{"formula": "Mg4SnSe2Te3", "sg": "R3m", "case": "-2% biaxial strain in the (0001) plane", "xc": "r2SCAN+rVV10", "elastic strain energy [meV atom⁻¹]": 6.691, "average in-plane stress (σ_xx + σ_yy)/2 (tensile > 0) [GPa]": -2.212}
{"formula": "MoCo2Al3", "sg": "P4/mmm", "xc": "PET-OMAD-S (machine-learned potential)", "mean atomic volume [Å3/atom]": 12}
{"formula": "tetragonal CCoCuY₂", "sg": "P4/mmm", "xc": "r2SCAN meta-GGA", "mean density of states in a window of roughly ±0.2 eV centred on E_F [states/eV per atom]": 0.363, "direction-averaged Drude plasma frequency [eV]": 3.956, "free-carrier plasma energy in the ab plane [eV]": 3.535, "Drude plasma frequency for light polarized along c [eV]": 4.685, "direction-averaged ρλ [10⁻¹⁶ Ω m²]": 16.73, "ab-plane ρ × λ [10⁻¹⁶ Ω m²]": 20.98}
{"formula": "WMo3Se8", "sg": "P-6m2", "xc": "r2SCAN+D3(BJ)", "softest optical mode frequency at q = 0 (negative if unstable) [1/cm]": 16.78}
{"formula": "monoclinic BiSSbTe₂", "sg": "Cm", "case": "+2% uniaxial deformation along [010]", "xc": "DFT-LDA", "computed band gap [eV]": 0.3}
{"formula": "tetragonal Au₂GeLaSi", "sg": "I4mm", "xc": "HISS", "mean atomic volume [Å3/atom]": 20}
{"formula": "tetragonal lithium zinc phosphate", "sg": "I4̄", "xc": "MACE-MPA-0 (machine-learned potential)", "bulk modulus [GPa]": 63}
{"formula": "Ta5MoSi2", "sg": "P-4m2", "xc": "PET-MAD-S 1.6 (machine-learned potential)", "mean atomic volume [Å3/atom]": 16}
{"formula": "monoclinic O₈Sr₂Zr₃", "sg": "C2/m", "xc": "r2SCAN meta-GGA", "hole effective mass (harmonic mean over directions) [m₀]": 2.255, "highest phonon frequency at q = 0 for the cell used in the calculation [1/cm]": 646.4}
{"formula": "LN-type zinc metastannate", "case": "+2% biaxial strain parallel to (112̄0)", "xc": "PET-OMAD-S+D3(BJ) (machine-learned potential)", "elastic strain energy [meV atom⁻¹]": 7.459, "average in-plane stress (σ_xx + σ_yy)/2 (tensile > 0) [GPa]": 5.231}
{"formula": "monoclinic CGe₂Si₄Sn", "sg": "Cm", "xc": "r2SCAN meta-GGA", "distance from tin to the closest atom in its first coordination shell [Å]": 2.551, "maximum first-shell bond length around tin [Å]": 2.614}
{"formula": "zinc-blende SiGe", "sg": "F-43m", "xc": "mBEEF", "mean atomic volume [Å3/atom]": 21}
{"formula": "tetragonal As₄HgMgSi₂", "sg": "I4̄", "xc": "M05-2X", "computed band gap [eV]": 3.6}
{"formula": "monoclinic AgPd", "sg": "C2/m", "xc": "r2SCAN meta-GGA", "ρ [g/cc]": 11.12, "average nearest-neighbor distance [Å]": 2.796, "lattice parameter a [Å]": 9.374, "lattice constant b [Å]": 2.838, "unit-cell edge length c [Å]": 4.891, "angle β between the conventional lattice vectors a and c [°]": 100.3}
{"formula": "hexagonal IrMg₄PtSi₂", "sg": "P6̄m2", "xc": "r2SCAN meta-GGA", "ρ [g/cc]": 6.713, "average nearest-neighbor distance [Å]": 2.626, "lattice parameter a [Å]": 4.223, "unit-cell edge length c [Å]": 8.660, "average nearest-neighbor distance at the 3-coordinate Si site [Å]": 2.438}
{"formula": "monoclinic BaO₃Pd", "sg": "C2/m", "xc": "r2SCAN meta-GGA", "formation energy per atom [eV atom⁻¹]": -1.7}